- Ta-Ni compound TaNi [No. 123], neutral tantalum antisite on the nickel site (Ta_Ni), 32-atom cell: BEEF-vdW average DOS within approximately ±0.4 eV of the Fermi level 0.934 states/eV per atom
- cesium molybdenum bromide Cs2MoBr6 [No. 225], sulfur dopant on a bromine site (S_Br), 1 in 24: r2SCAN+rVV10 average DOS within approximately ±0.4 eV of the Fermi level 0.249 states/eV per atom, near-EF spin polarization 99.07 %, total spin moment per cell 7 μB, maximum local spin moment 1.634 μB
- Zr-W compound Zr5W [No. 2]: DFT (r2SCAN) average DOS within approximately ±0.4 eV of the Fermi level 1.256 states/eV per atom
- Cu-In compound Cu3In [No. 194], magnesium dopant on an indium site (Mg_In), 1 in 6: DFT (PBEsol) average DOS within approximately ±0.4 eV of the Fermi level 0.316 states/eV per atom
- scandium rhodium gallium boride Sc2Rh5GaB2 [No. 127], aluminum dopant on a boron site (Al_B), 1 in 8: DFT (r2SCAN) average DOS within approximately ±0.4 eV of the Fermi level 0.292 states/eV per atom
- tetrataenite (NiFe), silver dopant on an iron site (Ag_Fe), 1 in 16: DFT (PBEsol) average DOS within approximately ±0.4 eV of the Fermi level 0.813 states/eV per atom, near-EF spin polarization -31.47 %, total spin moment per cell 48.94 μB, maximum local spin moment 2.696 μB
- Ba-Au compound Ba3Au [No. 63], neutral barium vacancy (V_Ba) (14-fold site), 24-atom cell: DFT (PBEsol) average DOS within approximately ±0.4 eV of the Fermi level 1.204 states/eV per atom
- U-Ag-Cu compound UAgCu4 [No. 216], indium dopant on a silver site (In_Ag), 12.5% In: DFT (PBEsol) (remark: not the ground state) average DOS within approximately ±0.4 eV of the Fermi level 1.372 states/eV per atom, near-EF spin polarization 71.95 %, total spin moment per cell 12.82 μB, maximum local spin moment 1.650 μB